First-principles data

With r2SCAN+rVV10 with HSE06 band edges, we obtain for a nitrogen atom occupying a selenium lattice site in rock-salt barium selenide an E(0/−) - E_VBM of 1.74 eV and an E_CBM - E(0/−) of 1.07 eV. With HSE06, we obtain for an iodine atom occupying a selenium lattice site in palladium diselenide [P21/c, monoclinic] an E(+/0) - E_VBM of 0.37 eV, an E_CBM - E(+/0) of 0.67 eV, an E(0/−) - E_VBM of 0.86 eV and an E_CBM - E(0/−) of 0.18 eV. Calculations on a sulfur atom occupying a carbon lattice site neighboring fluorine in an interstitial position in 4H-silicon carbide with HSE06 yield a binding energy E_b (p-type limit, E_F = E_v, isolated defects minus complex) of -0.52 eV, a binding energy E_b (E_F = E_v + E_g/2, isolated defects minus complex) of 1.23 eV, a binding energy E_b (n-type limit, E_F = E_c, isolated defects minus complex) of 0.56 eV and a binding energy E_b (neutral defects, isolated defects minus complex) of 3.69 eV. Calculations on BeCd4S5(100) [I-4, tetragonal] (outermost layer S, subsurface Cd and Cd, from the bulk band edges) with r²SCAN yield an ionization potential (IP) of 7.36 eV. Calculations on a self-trapped electron polaron in RhSbAs [P21/c, monoclinic] with r²SCAN (remark: no self-trapped carrier was found) yield an energy gain upon self-trapping of 0.00 eV. Calculations on the (114) surface of D023 HfAl3 [I4/mmm] (ending in HfAl3 over HfAl3) with r²SCAN yield a tensile surface stress τ averaged over in-plane directions of 2.2 N/m. With r2SCAN+rVV10 with HSE06 band edges, we obtain for Cl on S's site in PtS2 [R-3m] (in the growth that favours it most) a defect formation energy ΔH_D,q (q = +1, E_F = E_V) of 0.28 eV, a defect formation energy ΔH_D,q (q = 0, E_F = E_V) of 1.41 eV, a defect formation energy ΔH_D,q (q = -1, E_F = E_V) of 3.05 eV, a defect formation energy ΔH_D,q (q = -2, E_F = E_V) of 5.07 eV and a defect formation energy ΔH_D,q (q = -3, E_F = E_V) of 7.42 eV. With HSE06, we obtain for a boron vacancy in Bi3B5O12 [Pnma, orthorhombic] (site 8d at 0.13 0.6 0.23) an E(+/0) - E_VBM of 1.13 eV, an E_CBM - E(+/0) of 3.56 eV, an E(0/−) - E_VBM of 1.30 eV, an E_CBM - E(0/−) of 3.39 eV, an E(−/3−) - E_VBM of 1.60 eV and an E_CBM - E(−/3−) of 3.10 eV. With HSE06, we obtain for FeInB2O6(01-12) [R-3, rhombohedral] (outermost layer half a plane of O, subsurface half a plane of B2O2, half a plane of O and FeIn, from the bulk band edges) an ionization potential (IP) of 8.71 eV. With HSE06, we obtain for a magnesium interstitial in magnesium cyanamide [R-3m, rhombohedral] an E(2+/+) - E_VBM of 2.31 eV and an E_CBM - E(2+/+) of 2.78 eV. Calculations on Zr3P(100) [P42/n, tetragonal] (outermost layer Zr, subsurface P) with r²SCAN yield a displacement of surface zirconium atoms away from the middle of the slab of -0.21 Å. Calculations on a substitutional aluminum impurity neighboring a substitutional arsenic impurity in diamond-cubic germanium with HSE06 yield a magnetic moment (q = 0) of 0 μB. Calculations on Fe2Er2Si2C(001) [C2/m, monoclinic] (outermost layer Si, subsurface Fe) with r²SCAN yield a tensile surface stress τ averaged over in-plane directions of 0.4 N/m. With r²SCAN, we obtain for the (001) surface of Y4Si2O7S3 [I41/amd] (ending in half a plane of S over 4 O, from the bulk band edges) an ionization potential (IP) of 6.24 eV. With r²SCAN, we obtain for Ir4Ca3Si4(211) [I-43m, cubic] (outermost layer Si, subsurface 2 Si and, on the other side, outermost layer CaIrSi, subsurface 2 Ir) an average surface energy of 1.58 J/m^2 and a mean direction-averaged surface stress (tensile positive) of 0.8 N/m. With r2SCAN with HSE06 band edges, we obtain for interstitial Ti in CaTi2O5 [Pbam] (remark: further charges may be stable) an E(4+/3+) - E_VBM of 2.82 eV, an E_CBM - E(4+/3+) of 1.48 eV, an E(3+/2+) - E_VBM of 3.22 eV and an E_CBM - E(3+/2+) of 1.07 eV. With HSE06, we obtain for a random alloy of Ba3Mn0.5V1.5O8 [R-3m] a calculated energy gap of 3.79 eV. With HSE06, we obtain for migration of the gold interstitial in ordered zinc-blende SiGe [F-43m, cubic] (+1 charge state) a ΔE_m for 3D migration of 0.31 eV. With r2SCAN with HSE06 band edges, we obtain for a magnesium atom occupying a lithium lattice site in GaLiSi2O6 clinopyroxene [C2/c, monoclinic] (in the growth that favours it most) (remark: The perfect crystal gains by a distortion that a defect or a carrier set off in another calculation, so it is probably unstable at 0 K, and these numbers are for the undistorted form) a defect formation energy with E_F halfway between the VBM and CBM of -0.37 eV. With r²SCAN, we obtain for orthorhombic strontium plumbate(010) (outermost layer half a plane of O, subsurface SrO, from the bulk band edges) an ionization potential (IP) of 5.46 eV. Calculations on a nitrogen atom occupying an oxygen lattice site in Ruddlesden-Popper strontium orthotitanate [I4/mmm, tetragonal] (site 4c at 0 0.5 0) with r2SCAN with HSE06 band edges (remark: further charges may be stable) yield an E(3+/2+) - E_VBM of 1.14 eV, an E_CBM - E(3+/2+) of 2.38 eV, an E(2+/0) - E_VBM of 1.42 eV, an E_CBM - E(2+/0) of 2.10 eV, an E(0/−) - E_VBM of 1.64 eV and an E_CBM - E(0/−) of 1.88 eV. Calculations on the (110) surface of TbAg2In [Fm-3m] (ending in TbAg2In over TbAg2In) with r²SCAN yield a work function of 3.78 eV. With r²SCAN, we obtain for the (101) surface of ZrMnGe [Pnma] (ending in ZrGe over Zr) a specific surface energy of 2.01 J/m^2. Calculations on full-Heusler SnMnCo2(111) (outermost layer half a plane of Mn, subsurface Co) with r²SCAN yield a work function of 3.98 eV. With r2SCAN with HSE06 band edges, we obtain for a silver vacancy in CuAg2AsO4 [P1, triclinic] (site 1a at 0.17 0.75 0.53, in the growth that favours it most) (remark: further charges may be stable) a defect formation energy ΔH_D,q (q = -1, E_F = E_V) of 1.23 eV. With r2SCAN with HSE06 band edges, we obtain for a silicon atom occupying a boron lattice site in Ra2B5O9I [Pnn2, orthorhombic] (site 4c at 0.18 0.3 0.5, in the growth that favours it most) (remark: further charges may be stable) a defect formation energy ΔH_D,q (q = +1, E_F = E_V) of -2.58 eV and a defect formation energy ΔH_D,q (q = -1, E_F = E_V) of 7.00 eV. Calculations on ScOCl [Pmmn] with r2SCAN+rVV10 yield a volume of 18.4 Å³ per atom. Calculations on an oxygen interstitial in β-magnesium molybdate [C2/m, monoclinic] with r2SCAN with HSE06 band edges (remark: further charges may be stable) yield an E(2+/+) - E_VBM of 0.36 eV, an E_CBM - E(2+/+) of 4.84 eV, an E(+/0) - E_VBM of 1.67 eV, an E_CBM - E(+/0) of 3.53 eV, an E(0/2−) - E_VBM of 3.04 eV and an E_CBM - E(0/2−) of 2.16 eV. With r²SCAN, we obtain for Zn4Ba3Ge4(100) [Immm, orthorhombic] (outermost layer Zn4Ba3Ge4, subsurface Zn4Ba3Ge4) a tensile surface stress τ averaged over in-plane directions of 0.9 N/m. With r²SCAN, we obtain for migration of the chromium interstitial in zinc-blende ZnSe (+2 charge state, unpaired electrons: 4) (remark: this method missed its lab check) a ΔE_m for three-dimensional migration of 0.66 eV. With HSE06, we obtain for the (20-1) surface of Si2Te3S [Cm] (ending in Te over Te and 2 Si, from the bulk band edges) an electron affinity χ of 4.06 eV. Calculations on CoCaBaN2(100) [C2/m, monoclinic] (outermost layer N, subsurface Ba, from the bulk band edges) with HSE06 (remark: The ionisation energy lies outside the usual range, so it may be wrong) yield an ionization potential (IP) of 2.54 eV.